First-principles data

| compound | symmetry | case | method | result |
|---|---|---|---|---|
| SrPtSi$_{3}$ | No. 107 | - | mBEEF | near-Fermi-level density of states (DOS, window half-width ≈ 0.2 eV) 0.297 states/eV per atom |
| Ti2Mo | Fmmm | on the lattice of V2Mo | optB86b-vdW | near-Fermi-level density of states (DOS, window half-width ≈ 0.2 eV) 1.442 states/eV per atom; average band velocity magnitude at E$_{F}$ 3.117 10⁵ m/s |
| Ti$_{2}$CuAl$_{3}$ | No. 166 | - | DFT-r2SCAN | near-Fermi-level density of states (DOS, window half-width ≈ 0.2 eV) 0.451 states/eV per atom; spin polarisation in the vicinity of the Fermi level -38.89 %; maximum site-projected spin moment 0.807 μB |
| CoNiCu$_{2}$ | No. 119 | - | DFT (LDA) | near-Fermi-level density of states (DOS, window half-width ≈ 0.2 eV) 1.286 states/eV per atom; average band velocity magnitude at E$_{F}$ 2.060 10⁵ m/s; spin polarisation in the vicinity of the Fermi level -73.50 %; maximum site-projected spin moment 1.593 μB |
| W$_{2}$Ru$_{2}$CN | No. 44 | - | DFT-HSE06 | near-Fermi-level density of states (DOS, window half-width ≈ 0.2 eV) 0.454 states/eV per atom |
| CsCo$_{2}$P$_{2}$ | No. 139 | under uniaxial strain of +1.6% in the [001] direction | DFT-PBEsol | near-Fermi-level density of states (DOS, window half-width ≈ 0.2 eV) 0.413 states/eV per atom; ΔE vs. the undeformed cell 1.090 meV per atom; stress along the uniaxial loading direction (positive for tension) 1.205 GPa |
| NbNi6Ga | P-6m2 | - | DFT-r2SCAN | near-Fermi-level density of states (DOS, window half-width ≈ 0.2 eV) 0.449 states/eV per atom |
| CaLaPtCu | No. 156 | - | DFT-r2SCAN | near-Fermi-level density of states (DOS, window half-width ≈ 0.2 eV) 0.571 states/eV per atom; average band velocity magnitude at E$_{F}$ 3.795 10⁵ m/s; ħω_p (directional average) 3.153 eV; in-plane Drude plasma frequency 2.649 eV; free-carrier plasma energy in the c direction 3.974 eV; direction-averaged ρλ 22.38 10⁻¹⁶ Ω m² |
| Ga$_{3}$BSb$_{4}$ | No. 160 | - | DFT-r2SCAN | near-Fermi-level density of states (DOS, window half-width ≈ 0.2 eV) 0.031 states/eV per atom |
| NbHf$_{2}$SiC$_{4}$ | No. 156 | - | optB88-vdW | near-Fermi-level density of states (DOS, window half-width ≈ 0.2 eV) 0.421 states/eV per atom |
| Sc$_{2}$Si$_{3}$ | No. 43 | - | LDA (VWN) | near-Fermi-level density of states (DOS, window half-width ≈ 0.2 eV) 0.384 states/eV per atom |
| Ta2V2CN3 | Pm | - | DFT-r2SCAN | near-Fermi-level density of states (DOS, window half-width ≈ 0.2 eV) 0.511 states/eV per atom |
| NbCu$_{3}$ | No. 221 | - | AM05+SOC | near-Fermi-level density of states (DOS, window half-width ≈ 0.2 eV) 1.732 states/eV per atom |
| delta-tungsten mononitride | - | [0001]–[1$\bar{1}$00] shear strain: +2.25% | DFT-PBEsol | near-Fermi-level density of states (DOS, window half-width ≈ 0.2 eV) 0.497 states/eV per atom; average band velocity magnitude at E$_{F}$ 7.217 10⁵ m/s; ΔE vs. the undeformed cell 1.957 meV per atom; shear stress σ$_{s}$ 2.825 GPa |
| MnPd$_{2}$PtO$_{6}$ | No. 65 | (001) in-plane biaxial strain of +0.75% | DFT-r2SCAN | near-Fermi-level density of states (DOS, window half-width ≈ 0.2 eV) 0.368 states/eV per atom; spin polarisation in the vicinity of the Fermi level -18.73 %; maximum site-projected spin moment 4.095 μB; ΔE vs. the undeformed cell 0.735 meV per atom; mean in-plane stress σ$_{∥}$ (positive = tensile) 1.597 GPa |
| RuCuGa$_{2}$ | No. 123 | - | LDA (VWN) | near-Fermi-level density of states (DOS, window half-width ≈ 0.2 eV) 0.493 states/eV per atom; average band velocity magnitude at E$_{F}$ 5.315 10⁵ m/s |